{"compound": "BaPbSn2O6", "space_group": "Pmm2, No. 25", "system": "neutral barium-on-lead antisite defect (Ba(Pb)), supercell of 40 atoms", "method": "LDA", "computed widest gap near the Fermi level [eV]": 0.996, "computed gap between filled and empty levels [eV]": 0.996}
{"compound": "Rb4RhO5", "space_group": "I4", "system": "F substituting for O (site 1 of 2), 1 in 15", "method": "HSE06", "remark": "doubtful", "computed widest gap near the Fermi level [eV]": 0.496}
{"compound": "Y3Ga2SnGe", "space_group": "Cm", "method": "r2SCAN", "bulk modulus [GPa]": 75}
{"compound": "Mg2ZrTiO6", "space_group": "P4mm", "system": "V substituting for Ti, 1 in 4", "method": "PBEsol", "substitution energy [eV]": 2.2}
{"compound": "CrRuIrGa", "space_group": "F-43m, No. 216", "method": "PET-OMat-S (machine-learned potential)", "remark": "not the ground state", "bulk modulus [GPa]": 234}
{"compound": "Ba2CdBi2", "space_group": "Cmc2_1, No. 36", "system": "neutral barium vacancy (V(Ba)) (7-fold site), pure-element reservoirs, 30-atom supercell", "method": "HSE06", "remark": "doubtful: it includes the strain energy of another functional's geometry", "formation energy [eV]": 4.2}
{"compound": "CsRb3RhO4", "space_group": "Cm", "method": "r2SCAN", "formation energy [eV per atom]": -1.3}
{"compound": "Ta2O5", "space_group": "Cmmm, No. 65", "system": "magnesium dopant on a tantalum site (Mg(Ta)), 1-in-8 replacement", "method": "HSE06", "remark": "doubtful: it includes the strain energy of another functional's geometry", "substitution energy [eV]": 8.9}
{"compound": "Ba2Zn4Si3GeO14", "space_group": "Pm, No. 6", "method": "HSE06", "remark": "doubtful: it includes the strain energy of another functional's geometry", "energy of mixing from BaZn2Si2O7 and BaZn2Ge2O7 in the Cmcm structure [meV/atom]": 1.465}
{"compound": "P4N3Cl11", "space_group": "R3, No. 146", "system": "oxygen dopant on a nitrogen site (O(N)), 1-in-6 replacement", "method": "r2SCAN", "computed widest gap near the Fermi level [eV]": 1.353, "computed gap between filled and empty levels [eV]": 1.353}
{"compound": "Ti5Si3", "space_group": "P6_3/mcm, No. 193", "system": "tungsten dopant on a titanium site (W(Ti)) (8-fold site), 1-in-20 replacement", "method": "HSE06", "density of states within about 0.4 eV of the Fermi level [states/eV per atom]": 0.420}
{"compound": "Mg2Zr2Ti", "space_group": "I4/mmm, No. 139", "method": "PET-MAD-S 1.6 (machine-learned potential)", "volume [Å³ per atom]": 22}
{"compound": "MoPt", "space_group": "P4/mmm", "system": "(101) surface, 4.5 Å film", "method": "BEEF-vdW", "work function [eV]": 5.2}
{"compound": "skutterudite IrAs3", "system": "phosphorus dopant on an arsenic site (P(As)), 1-in-24 replacement", "method": "r2SCAN+SOC", "substitution energy [eV]": -0.2}
{"compound": "Y8CTe3S3", "space_group": "R-3m, No. 166", "system": "phosphorus dopant on a sulfur site (P(S)), 1-in-6 replacement", "method": "MACE-MPA-0 (machine-learned potential)", "substitution energy [eV]": 0.5}
{"compound": "InPd4Sb3", "space_group": "Imm2, No. 44", "method": "r2SCAN+SOC", "remark": "doubtful: it includes the strain energy of another functional's geometry", "formation energy [eV per atom]": -0.5}